{"formula": "the gas-phase dissociation SnH3 → SnH2 + H", "xc": "ωB97M-V//ωB97X-D3(BJ)", "remark": "not checked against measurements", "0 K bond dissociation energy [eV]": 2.04}
{"formula": "gas-phase dissociation AlEtCl → AlCl + C2H5", "xc": "B2GP-PLYP-D3(BJ)//ωB97X-D3(BJ)", "remark": "not checked against measurements", "0 K bond dissociation energy [eV]": 1.23}
{"formula": "gas-phase dissociation Ge(CH2Ph)Cl3 → Ge(CH2Ph)Cl2 + Cl", "xc": "r2SCAN-D4//ωB97X-D3(BJ)", "remark": "not checked against measurements", "0 K bond dissociation energy [eV]": 3.86}
{"formula": "dissociation of TaHF₂ into TaF₂ and H in the gas phase", "xc": "PBE0-D3(BJ)//ωB97X-D3(BJ)", "remark": "not checked against measurements; a ground state's spin is unsure", "0 K bond dissociation energy [eV]": 3.06}
{"formula": "the gas-phase dissociation AlMe(vinyl) → Al(vinyl) + CH3", "xc": "r2SCAN-D4//ωB97X-D3(BJ)", "remark": "not checked against measurements", "0 K bond dissociation energy [eV]": 1.99}
{"formula": "gas-phase dissociation Si(vinyl)F2 → Si(vinyl)F + F", "xc": "PBE0-D3(BJ)//ωB97X-D3(BJ)", "remark": "not checked against measurements", "0 K bond dissociation energy [eV]": 5.05}
{"formula": "dissociation of CCl₃I into CCl₂I and Cl in the gas phase", "xc": "CCSD(T)//ωB97X-D3(BJ)", "remark": "not checked against measurements", "0 K bond dissociation energy [eV]": 2.86}
{"formula": "gas-phase dissociation SiH2(OEt)2 → SiH(OEt)2 + H", "xc": "r2SCAN-D4//ωB97X-D3(BJ)", "remark": "not checked against measurements", "0 K bond dissociation energy [eV]": 3.82}
{"formula": "gas-phase dissociation Ir(MeCp)(chd) → Ir(chd) + MeCp", "case": "chd: 1,3-cyclohexadiene", "xc": "ωB97M-V//ωB97X-D3(BJ)", "remark": "not checked against measurements", "0 K bond dissociation energy [eV]": 5.57}
{"formula": "gas-phase dissociation SnH2(iPr) → SnH(iPr) + H", "xc": "ωB97M-V//ωB97X-D3(BJ)", "remark": "not checked against measurements", "0 K bond dissociation energy [eV]": 2.04}
{"formula": "dissociation of CF₃CH₂CHF₂ into CHF₂CH₂CF₂ and F in the gas phase", "case": "parent molecule: 1,1,1,3,3-pentafluoropropane", "xc": "CCSD(T)//ωB97X-D3(BJ)", "remark": "not checked against measurements", "0 K bond dissociation energy [eV]": 5.40}
{"formula": "gas-phase dissociation TeEtF → TeEt + F", "xc": "CCSD(T)//ωB97X-D3(BJ)", "remark": "not checked against measurements", "0 K bond dissociation energy [eV]": 3.61}